Compound; Case; Method; Remark; Result
zinc blende GaN doped with 25% Lu on the cation sites; relaxed lattice parameters and positions (zero stress), one Ga36Lu12N48 SQS, no configurational averaging; HSE06 on r2SCAN+rVV10 geometries; not checked against measurements; relative energy with respect to the wurtzite phase 71.2 meV per formula unit
gas-phase reaction SeMePh → SeMe + Ph; -; PBE0-D3(BJ); -; "r(Se-C), leaving ligand, reactant geometry 1.901 Å; summed Wiberg-Mayer bond order to the departing ligand 1.04; compliance-based force constant of the bond that breaks 292 N/m; QTAIM charge of the leaving ligand in the reactant -0.19 e; electronic bond dissociation energy without fragment relaxation 338 kJ mol⁻¹"
Ru(CH3C(O)CHC(CH2)O)(acac) adsorbed on Ru(0001); acac: acetylacetonate; rev-vdW-DF2; -; "q_Bader(ads) -1.25 e; change in work function due to adsorption of one adsorbate per 1.59 nm² -1.03 eV; harmonic ν_max of the adsorbate 3083 1/cm"
perovskite cell of 8 SrTiO3 units with 4 of its strontium atoms replaced by calcium; one quasi-random cell, (001) film at -3% biaxial strain, space group P42mc; r2SCAN+rVV10; "not checked against measurements; for one orientation of the dopants"; calculated VBM–CBM gap 2.62 eV